First-principles data

HfO2-on-GaN heterostructure with (0001) substrate orientation, Ga atom (bonded to 4 N at 1.90 to 1.98 Å; 1.9 Å from the defect's centre; 1.6 Å into the GaN from the interface at the N face (000-1) of GaN) at an N dangling bond (backed by three Ga) (charge -1; 0.9 Å into the GaN from the interface at the N face (000-1) of GaN) in a stack by HSE06 hybrid DFT (remark: one small model of the interface) => ground-state IAO charge of Ga 0.77 e